Calculated properties

Crystal, Space group, System, Functional, Remark, Result
tetragonal Zr2MnRh, "P4/mmm, No. 123", -, vdW-DF-cx, -, density of states within about 0.4 eV of the Fermi level 0.516 states/eV per atom
tetragonal Hf3ScTa4Ga4, "I4mm, No. 107", -, DFT-r2SCAN, -, density of states within about 0.4 eV of the Fermi level 0.686 states/eV per atom; highest zone-centre vibration of the computed cell 236.8 cm⁻¹; energy of mixing from ScTaGa and HfTaGa in the P4/nmm structure 13.38 meV/atom
monoclinic Hf2Zr2GeSi, "C2, No. 5", -, SG4, -, density of states within about 0.4 eV of the Fermi level 0.531 states/eV per atom; energy of mixing from Hf4GeSi and Zr4GeSi in the I422 structure 1.809 meV/atom
cubic K3WS4, "I-43m, No. 217", -, MS-B86bl, -, density of states within about 0.4 eV of the Fermi level 0.582 states/eV per atom
Ti3AlN2, P63/mmc, on the lattice of Ti3GaN2, DFT (LDA), -, density of states within about 0.4 eV of the Fermi level 0.452 states/eV per atom
monoclinic SrCu2Ga, "C2/m, No. 12", -, DFT (LDA), doubtful, density of states within about 0.4 eV of the Fermi level 0.526 states/eV per atom
Cu3AuAg, C2/c, -, BEEF-vdW, -, density of states within about 0.4 eV of the Fermi level 0.290 states/eV per atom
Ta4Nb2Mo3W3, I4/mmm, -, DFT-PBEsol, -, density of states within about 0.4 eV of the Fermi level 0.717 states/eV per atom; shear modulus (Hill average) 84.57 GPa; Young's modulus (Hill average) 228.1 GPa; highest zone-centre vibration of the computed cell 250.0 cm⁻¹; energy of mixing from Ta2NbMo3 and Ta2NbW3 in the P4/mmm structure 1.398 meV/atom; Poisson's ratio (Hill average) 0.348
tetragonal Cu2InO4, "I4_1/a, No. 88", -, DFT-HSE06, -, density of states within about 0.4 eV of the Fermi level 0.156 states/eV per atom; spin polarisation near the Fermi level 100 %; largest spin moment on one atom 0.467 μB
monoclinic TaNb3Pt, "Cm, No. 8", -, DFT-r2SCAN, -, density of states within about 0.4 eV of the Fermi level 0.792 states/eV per atom; highest zone-centre vibration of the computed cell 246.9 cm⁻¹; energy of mixing from Ta4Pt and Nb4Pt in the I4/m structure -0.268 meV/atom
Fe2CoB2, P2/m, -, MGGAC, -, density of states within about 0.4 eV of the Fermi level 0.519 states/eV per atom; spin polarisation near the Fermi level -54.90 %; largest spin moment on one atom 2.647 μB
tetragonal Ta8Al2SiGe, "P422, No. 89", -, DFT-r2SCAN, -, density of states within about 0.4 eV of the Fermi level 0.567 states/eV per atom; highest zone-centre vibration of the computed cell 469.6 cm⁻¹; energy of mixing from Ta4AlSi and Ta4AlGe in the I422 structure -3.064 meV/atom
tetragonal Sc3HfCu2, "P4/mmm, No. 123", -, DFT-PBEsol, -, density of states within about 0.4 eV of the Fermi level 0.995 states/eV per atom
trigonal CrMoSi4C6, "P3m1, No. 156", -, TPSS, -, density of states within about 0.4 eV of the Fermi level 0.219 states/eV per atom; spin polarisation near the Fermi level 15.08 %; largest spin moment on one atom 1.806 μB
monoclinic In4Al2NSb5, "Pm, No. 6", -, HSEsol, -, density of states within about 0.4 eV of the Fermi level 0.102 states/eV per atom
orthorhombic BaMnNiSb2, "F222, No. 22", -, DFT (LDA), -, density of states within about 0.4 eV of the Fermi level 0.686 states/eV per atom; spin polarisation near the Fermi level -6.57 %; largest spin moment on one atom 3.150 μB
orthorhombic SrMg2PtPb, "Fmm2, No. 42", -, HSE03, -, density of states within about 0.4 eV of the Fermi level 0.518 states/eV per atom
cubic Cr2MoCo, "Fm-3m, No. 225", -, PBEsol+SOC, doubtful, "density of states within about 0.4 eV of the Fermi level 1.116 states/eV per atom; largest spin moment on one atom 1.104 μB; largest orbital moment on one atom, in size 0.055 μB"
monoclinic Al2In2N2PAs, "Cm, No. 8", -, DFT-r2SCAN, -, density of states within about 0.4 eV of the Fermi level 0.103 states/eV per atom; highest zone-centre vibration of the computed cell 673.2 cm⁻¹; energy of mixing from In4N2PAs and Al4N2PAs in the Cm structure 7.221 meV/atom
orthorhombic Sc3Zr2TiCo6, "Cmmm, No. 65", under biaxial strain of +2.4% in the (001) plane, DFT-r2SCAN, doubtful, "density of states within about 0.4 eV of the Fermi level 0.427 states/eV per atom; spin polarisation near the Fermi level 46.09 %; largest spin moment on one atom 1.338 μB; energy relative to the unstrained cell 13.94 meV/atom; mean in-plane stress, positive in tension 5.774 GPa"
orthorhombic Ag3Bi, "Pmmn, No. 59", -, DFT-PBEsol, -, density of states within about 0.4 eV of the Fermi level 0.323 states/eV per atom; shear modulus (Hill average) 18.09 GPa; Young's modulus (Hill average) 50.74 GPa; highest zone-centre vibration of the computed cell 148.1 cm⁻¹; Poisson's ratio (Hill average) 0.402; longitudinal speed of sound in a polycrystal 3.147 km/s
tetragonal TiNb5W2Al4, "I4mm, No. 107", applied [110]–[001] shear of +3.6%, DFT-HSE06, -, density of states within about 0.4 eV of the Fermi level 0.523 states/eV per atom; energy relative to the unstrained cell 4.679 meV/atom; shear stress 2.632 GPa
rhombohedral FrPtF6, "R-3m, No. 166", -, optB88-vdW, -, density of states within about 0.4 eV of the Fermi level 0.984 states/eV per atom
monoclinic Ta5VSn6, "C2/m, No. 12", -, DFT-PBEsol, -, density of states within about 0.4 eV of the Fermi level 0.586 states/eV per atom; shear modulus (Hill average) 72.68 GPa; Young's modulus (Hill average) 183.8 GPa; highest zone-centre vibration of the computed cell 246.2 cm⁻¹; energy of mixing from VSn and TaSn in the P6/mmm structure 10.93 meV/atom; Poisson's ratio (Hill average) 0.265
Co4SiGe, P4/mmm, -, DFT (LDA), -, density of states within about 0.4 eV of the Fermi level 1.404 states/eV per atom
orthorhombic LaNi4Si, "Cmmm, No. 65", -, DFT-r2SCAN, -, density of states within about 0.4 eV of the Fermi level 0.586 states/eV per atom
monoclinic Zr6Al2GaC3, "C2/m, No. 12", under biaxial strain of -3% in the (001) plane, DFT-r2SCAN, -, "density of states within about 0.4 eV of the Fermi level 0.385 states/eV per atom; energy relative to the unstrained cell 29.70 meV/atom; mean in-plane stress, positive in tension -9.395 GPa"
orthorhombic MgZnYSi2, "Pmmm, No. 47", -, optB88-vdW, -, density of states within about 0.4 eV of the Fermi level 0.334 states/eV per atom
Nb2RuAl3, P63/mmc, -, rev-vdW-DF2, -, density of states within about 0.4 eV of the Fermi level 0.669 states/eV per atom
Ba5SrZn2, I4/mmm, -, DFT-r2SCAN, -, density of states within about 0.4 eV of the Fermi level 1.114 states/eV per atom; highest zone-centre vibration of the computed cell 99.95 cm⁻¹; energy of mixing from Sr3Zn and Ba3Zn in the P4/mmm structure -6.190 meV/atom
monoclinic Ru2Co3, "C2/m, No. 12", -, PBEsol+SOC, -, "density of states within about 0.4 eV of the Fermi level 1.292 states/eV per atom; largest spin moment on one atom 1.673 μB; largest orbital moment on one atom, in size 0.074 μB"
trigonal SnZr3STe7, "P3m1, No. 156", under biaxial strain of -3.6% in the (0001) plane, r2SCAN+rVV10, -, "density of states within about 0.4 eV of the Fermi level 0.329 states/eV per atom; energy relative to the unstrained cell 26.16 meV/atom; mean in-plane stress, positive in tension -3.746 GPa"